Calculated properties

1. aqueous ligand substitution [PbCl2(H2O)] + Cl⁻ → [PbCl3]⁻ + H2O: LC-ωPBE-D3(BJ)/SMD//B3LYP-D4 with no outer waters (remark: the same calculation in ωB97M-V/SMD missed its lab check; the method's mean absolute error on like measurements is 8.8 log units) binding constant expressed as log10 K at 25 °C 6.9
2. aqueous ligand substitution [AlF3(H2O)3] + F⁻ → [AlF4(H2O)2]⁻ + H2O: ωB97M-V/SMD//B3LYP-D4 with no outer waters (remark: this method missed its lab check; the method's mean absolute error on like measurements is 8.1 log units) binding constant expressed as log10 K at 25 °C 15.7, ΔrG⦵(25 °C) -89.8 kJ/mol
3. formation of [MoF5(H2O)]²⁻ from [MoF4(H2O)2]⁻ and F⁻ with loss of H2O in aqueous solution: ωB97M-V/C-PCM//B3LYP-D4 with no outer waters (remark: the same calculation in ωB97M-V/SMD missed its lab check) binding constant expressed as log10 K at 25 °C 10.9
4. the aqueous equilibrium [Au(H2O)4]³⁺ + C3H3N2⁻ ⇌ [Au(C3H4N2)(OH)(H2O)2]²⁺ + H2O, ligand, in any protonation state: pyrazole: ωB97M-V/SMD//B3LYP-D4 with no outer waters (remark: this method missed its lab check; the method's mean absolute error on like measurements is 8.1 log units) binding constant expressed as log10 K at 25 °C 52.0, ΔrG⦵(25 °C) -296.9 kJ/mol
5. aqueous equilibrium [Cu(SO4)(H2O)5] + SO4²⁻ ⇌ [Cu(SO4)2(H2O)4]²⁻ + H2O, ligand, in any protonation state: sulfate: LC-ωPBE-D3(BJ)/SMD//B3LYP-D4 with no outer waters (remark: the same calculation in ωB97M-V/SMD missed its lab check; the method's mean absolute error on like measurements is 8.8 log units) binding constant expressed as log10 K at 25 °C 8.4
6. [Al(H2O)6]³⁺(aq) + NH2OH(aq) ⇌ [Al(NH2OH)(H2O)5]³⁺(aq) + H2O, ligand, in any protonation state: hydroxylamine: r2SCAN-D4/SMD//B3LYP-D4 with 12 explicit outer waters (remark: the same calculation in ωB97M-V/SMD missed its lab check; the method's mean absolute error on like measurements is 1.9 log units) binding constant expressed as log10 K at 25 °C 4.7
7. [Co(H2O)6]²⁺(aq) + N2H4(aq) ⇌ [Co(N2H4)(H2O)5]²⁺(aq) + H2O, ligand, in any protonation state: hydrazine: r2SCAN-D4/SMD//B3LYP-D4 with 12 explicit outer waters (remark: the same calculation in ωB97M-V/SMD missed its lab check; the method's mean absolute error on like measurements is 1.9 log units) binding constant expressed as log10 K at 25 °C 2.4
8. substitution of C4H4NO2⁻ for H2O in aqueous [Ga(H2O)6]³⁺ to form [Ga(C4H5NO2)(OH)(H2O)4]²⁺, ligand, in any protonation state: succinimidate: ωB97M-V/C-PCM//B3LYP-D4 with no outer waters (remark: the same calculation in ωB97M-V/SMD missed its lab check) binding constant expressed as log10 K at 25 °C 25.7
9. aqueous equilibrium [In(C2O4)2(H2O)2]⁻ + C2O4²⁻ ⇌ [In(C2O4)3]³⁻ + 2 H2O, ligand, in any protonation state: oxalate: LC-ωPBE-D3(BJ)/SMD//B3LYP-D4 with no outer waters (remark: the same calculation in ωB97M-V/SMD missed its lab check; the method's mean absolute error on like measurements is 8.8 log units) binding constant expressed as log10 K at 25 °C 13.5
10. [Pt(H2O)4]²⁺(aq) + C2H3N3(aq) ⇌ [Pt(C2H3N3)(H2O)3]²⁺(aq) + H2O, ligand, in any protonation state: 1,2,4-triazole: LC-ωPBE-D3(BJ)/SMD//B3LYP-D4 with no outer waters (remark: the same calculation in ωB97M-V/SMD missed its lab check; the method's mean absolute error on like measurements is 8.8 log units) binding constant expressed as log10 K at 25 °C 13.5
11. [Ti(H2O)6]³⁺(aq) + NH3(aq) ⇌ [Ti(NH3)(H2O)5]³⁺(aq) + H2O: ωB97M-V/SMD//B3LYP-D4 with 12 explicit outer waters (remark: this method missed its lab check; the method's mean absolute error on like measurements is 1.8 log units) binding constant expressed as log10 K at 25 °C 2.0, ΔrG⦵(25 °C) -11.6 kJ/mol
12. the aqueous equilibrium [Ga(H2O)6]³⁺ + C3H10N2 ⇌ [Ga(C3H10N2)(H2O)4]³⁺ + 2 H2O, ligand, in any protonation state: 1,3-diaminopropane: ωB97M-V/SMD//B3LYP-D4 with no outer waters (remark: this method missed its lab check; the method's mean absolute error on like measurements is 8.1 log units) binding constant expressed as log10 K at 25 °C 17.8, ΔrG⦵(25 °C) -101.7 kJ/mol
13. binding of F⁻ to [Mn(H2O)6]²⁺ in aqueous solution to form [MnF(H2O)5]⁺ and H2O: ωB97M-V/C-PCM//B3LYP-D4 with no outer waters (remark: the same calculation in ωB97M-V/SMD missed its lab check) binding constant expressed as log10 K at 25 °C 16.6
14. aqueous ligand substitution [SbF3(H2O)2] + F⁻ → [SbF4(H2O)]⁻ + H2O: LC-ωPBE-D3(BJ)/SMD//B3LYP-D4 with no outer waters (remark: the same calculation in ωB97M-V/SMD missed its lab check; the method's mean absolute error on like measurements is 8.8 log units) binding constant expressed as log10 K at 25 °C 12.9
15. [Au(NH3)2(H2O)2]³⁺(aq) + NH3(aq) ⇌ [Au(NH3)3(H2O)]³⁺(aq) + H2O: r2SCAN-D4/SMD//B3LYP-D4 with 12 explicit outer waters (remark: the same calculation in ωB97M-V/SMD missed its lab check; the method's mean absolute error on like measurements is 1.9 log units; a structure keeps a stray imaginary mode) binding constant expressed as log10 K at 25 °C 11.5
16. aqueous equilibrium [Sc(H2O)7]³⁺ + NH3 ⇌ [Sc(NH3)(H2O)7]³⁺: DLPNO-CCSD(T)/CBS//B3LYP-D4 plus ωB97M-V/SMD solvation with no outer waters (remark: the same calculation in ωB97M-V/SMD missed its lab check; the method's mean absolute error on like measurements is 9.5 log units) binding constant expressed as log10 K at 25 °C 1.1